DFT results

EAM (force field) predicts that orthorhombic CoCuPd8 (Cmmm) (P = 3 GPa) (remark: without LO-TO splitting) has a highest zone-center phonon of 241 cm⁻¹.